At the G₀W₀@r2SCAN level, TaDy3O7 in C2221 (remark: 4f levels left out) shows a quasi-particle gap from single-shot GW of 5.74 eV.
According to r2SCAN+rVV10, AlSe in P63/mmc has a volume of 25 A^3/atom.
At the r²SCAN level, Zr19C18O in R-3 shows a G-modulus of 176 GPa and a tensile modulus of 421 GPa.
At the r²SCAN level, Sc5SiTe5 in Cm shows a volume of 27 A^3/atom.
According to r2SCAN+rVV10, ZnBa2O3 in C2/c has a theoretical density of 6.25 g/cm3, a formation energy with respect to competing phases of -37 meV atom⁻¹ and an E_coh of 4.95 eV atom⁻¹.
At the r2SCANh level, Cu15LiP16N32 in I-4 shows a theoretical density of 5.19 g/cm3 and a formation energy with respect to competing phases of 0 meV atom⁻¹.
According to r²SCAN, Nb5S2 in I4/mmm has a theoretical density of 7.15 g/cm3, a formation energy with respect to competing phases of 40 meV atom⁻¹, an E_coh of 6.10 eV atom⁻¹ and a density of states at the Fermi level of 0.65 per eV per atom.
At the r2SCANh level, Ir7VN16 in P1 (remark: the magnetic order is undecided) shows a maximum local magnetic moment of 0.95 μB, a magnetization of 0.00 T and a magnetic energy difference ΔE = E_other − E_FM (lowest-energy other order) of -9 meV per magnetic atom.
According to r²SCAN, IrBi6O12 in R-3 has a maximum local magnetic moment of 1.01 μB, a magnetization of 0.00 T and a magnetic energy difference ΔE = E_other − E_FM (lowest-energy other order) of -83 meV per magnetic atom.
According to r2SCAN+rVV10, the (010) face of ZnMg3S4 in Pmn21 has an ionization energy of 6.6 eV.
According to r2SCAN+rVV10, Bi9Ac2Sr in P4/mmm has a volume of 32 A^3/atom.
At the r²SCAN level, Pt3Pr3Sb4 in I-43d shows a theoretical density of 9.96 g/cm3, a formation energy with respect to competing phases of 38 meV atom⁻¹ and a density of states at the Fermi level of 0.70 per eV per atom.